| compound | system | functional | remark | core-level Al 2p3/2 binding-energy shift (relative to the substrate's own line) [eV] |
|---|---|---|---|---|
| amorphous Al₂O₃ bearing 7.2 OH groups per square nanometer | surface Al atom (bonded to 5 O, and to O of the adsorbate; 1.9 Å below the adsorbate-free surface's top heavy atom) beside intact adsorbed acetic acid, adsorbed at an areal density of 0.90/nm² | PBEsol ΔSCF on r2SCAN+rVV10 geometries | one small patch, and a learned potential made the glass; the surface is metastable, as it has a lower form | 0.67 |